First-principles data

Calculations on barium yttrium vanadium oxide (Ba2YVO6) (Fm-3m, No. 225) with r²SCAN yield a highest phonon frequency of 775 cm-1, a mean phonon frequency of 285 cm-1, a Debye temperature of the mean phonon frequency of 548 K, a widest phonon gap of 154 cm-1, a zero point energy of 53.1 meV/atom and an isochoric specific heat at 298 K of 0.406 J/(g K).